{"compound": "Li2MnPuSe4", "space_group": "P2/m, monoclinic", "method": "DFT (r2SCAN)", "Mn 3d projected DOS at the Fermi level (states/eV per Mn atom)": 0.20, "Pu 6d projected DOS at the Fermi level (states/eV per Pu atom)": 0.032, "Pu 5f projected DOS at the Fermi level (states/eV per Pu atom)": 1.74, "Se 4p projected DOS at the Fermi level (states/eV per Se atom)": 0.23}
{"compound": "Mn2Pd5Au5", "space_group": "C2/m, monoclinic", "method": "DFT (r2SCAN)", "Mn 3d projected DOS at the Fermi level (states/eV per Mn atom)": 0.13, "Pd 4d projected DOS at the Fermi level (states/eV per Pd atom)": 0.25, "Au 5d projected DOS at the Fermi level (states/eV per Au atom)": 0.072}
{"compound": "Cu8ZnGe2", "space_group": "Immm, orthorhombic", "method": "DFT (r2SCAN)", "Cu 3d projected DOS at the Fermi level (states/eV per Cu atom)": 0.10, "Zn 3d projected DOS at the Fermi level (states/eV per Zn atom)": 0.006, "Ge 4s projected DOS at the Fermi level (states/eV per Ge atom)": 0.064, "Ge 4p projected DOS at the Fermi level (states/eV per Ge atom)": 0.49}
{"compound": "Mg6CrVO8", "space_group": "P4/mmm, tetragonal", "method": "r²SCAN+U", "Cr 3d projected DOS at the Fermi level (states/eV per Cr atom)": 0.52, "V 3d projected DOS at the Fermi level (states/eV per V atom)": 0.024, "O 2p projected DOS at the Fermi level (states/eV per O atom)": 0.015}
{"compound": "Y4Sb2Te", "space_group": "I-42d", "method": "r²SCAN+rVV10", "Y 4d projected DOS at the Fermi level (states/eV per Y atom)": 1.05, "Sb 5s projected DOS at the Fermi level (states/eV per Sb atom)": 0.006, "Sb 5p projected DOS at the Fermi level (states/eV per Sb atom)": 0.11, "Te 5s projected DOS at the Fermi level (states/eV per Te atom)": 0.006, "Te 5p projected DOS at the Fermi level (states/eV per Te atom)": 0.076}
{"compound": "Y4Pt3Ga", "space_group": "Pmm2", "method": "DFT (r2SCAN)", "Y 4d projected DOS at the Fermi level (states/eV per Y atom)": 0.80, "Pt 5d projected DOS at the Fermi level (states/eV per Pt atom)": 0.13, "Ga 4s projected DOS at the Fermi level (states/eV per Ga atom)": 0.027, "Ga 4p projected DOS at the Fermi level (states/eV per Ga atom)": 0.60}
{"compound": "Y2Pd4AlSn3", "space_group": "P-4m2", "method": "DFT (r2SCAN)", "Y 4d projected DOS at the Fermi level (states/eV per Y atom)": 0.79, "Pd 4d projected DOS at the Fermi level (states/eV per Pd atom)": 0.25, "Al 3p projected DOS at the Fermi level (states/eV per Al atom)": 0.36, "Sn 5s projected DOS at the Fermi level (states/eV per Sn atom)": 0.029, "Sn 5p projected DOS at the Fermi level (states/eV per Sn atom)": 0.43}
{"compound": "NbMnRhGa", "space_group": "F-43m", "method": "DFT (r2SCAN)", "Nb 4d projected DOS at the Fermi level (states/eV per Nb atom)": 0.76, "Mn 3d projected DOS at the Fermi level (states/eV per Mn atom)": 0.97, "Rh 4d projected DOS at the Fermi level (states/eV per Rh atom)": 0.58, "Ga 4s projected DOS at the Fermi level (states/eV per Ga atom)": 0.037, "Ga 4p projected DOS at the Fermi level (states/eV per Ga atom)": 0.18}